Simulation summary

NbTe₂ (P-6m2), isolated sheet, 2 layers | v2-sregTM | E_vac − E_F 5.25 eV
Rh3Ga2Al2 (R-3m), (0001) surface, 20.2 Å film | r2SCAN | average nearest-neighbor distance 2.529 angstrom | slab thickness d between the centres of the outermost atoms 18.65 angstrom | minimum distance between any two atoms 2.502 angstrom